Computed values

compound  space group  system  theory  remark  highest phonon wavenumber at q = 0 (without LO–TO splitting) [cm-1]
monoclinic Tl₂Pb₂S₃  C2/m  biaxially strained by +2% in the (001) plane  rVV10  without LO-TO splitting  231
monoclinic Tl₃TeBr  C2/m  biaxially strained by +1.5% in the (100) plane  HSE06  without LO-TO splitting  98
tetragonal Sr₄GeSe₅  I4  -  PET-OMAD-S (machine-learned potential)  without LO-TO splitting  172
tetragonal ZrRhAl₅  P4/mmm  -  PET-OMAD-S (machine-learned potential)  without LO-TO splitting  351
Cd2HgZnTe4  P3m1  +4.5% shear strain between [0001] and [11-20]  PET-OMAD-S (machine-learned potential)  without LO-TO splitting  178
CoN  F-43m  at 3 GPa  r²SCAN  without LO-TO splitting  655
hexagonal Y₂Au₂Te  P-6m2  -  HSEsol  without LO-TO splitting  177
rhombohedral CaIrGaAl  R3m  -  PBEsol  without LO-TO splitting  363
hexagonal LaRh₂Zn₃  P6/mmm  -  PET-MAD-S 1.6 (machine-learned potential)  without LO-TO splitting  236
CdI2-type PdTe₂  -  ε_[11-20] = -1%, uniaxial  r²SCAN  without LO-TO splitting  180
Si3CGe2  I-4m2  -3.6% uniaxial strain along [110], other dimensions held  PET-OMAD-S (machine-learned potential)  without LO-TO splitting  597
InGa5P3As3  P3m1  -  PET-MAD-S 1.6 (machine-learned potential)  without LO-TO splitting  361
monoclinic LiO₈  Cm  P = 1.5 GPa  PET-OMAD-S (machine-learned potential)  without LO-TO splitting  1509
orthorhombic Sc₃As₂S  Immm  P = 5 GPa  HSE06  without LO-TO splitting  311
monoclinic HfZrTiS₆  Cm  ε_[010] = -2.4%, uniaxial  r2SCAN+D3(BJ)  without LO-TO splitting  360
SrSiO3  Pm-3m  -  optPBE-vdW  without LO-TO splitting  595
trigonal BaNiBiO₆  P312  same cell size and shape as BaPtBiO₆  r²SCAN  without LO-TO splitting  573
hexagonal YTlSe₂  P6₃/mmc  biaxially strained by -2% in the (0001) plane  r²SCAN  without LO-TO splitting  240
cubic YbNi₄Cd  F-43m  biaxially strained by -3% in the (111) plane  r²SCAN  without LO-TO splitting  339
cubic Be₄Se₃O  P-43m  -  LDA  without LO-TO splitting  657
monoclinic Y₆C₃Se₂S  C2/m  P = 3 GPa  HSE06  without LO-TO splitting  479
tetragonal Li₂YGaTe₄  I-4  -  r²SCAN  without LO-TO splitting  303
monoclinic Fr₂Cs₃NaH₆  Cm  -  PET-MAD-S 1.6+D3(BJ) (machine-learned potential)  without LO-TO splitting  793
trigonal V₂SiMoC₄  P3m1  biaxially strained by -1.5% in the (0001) plane  PBEsol  without LO-TO splitting  771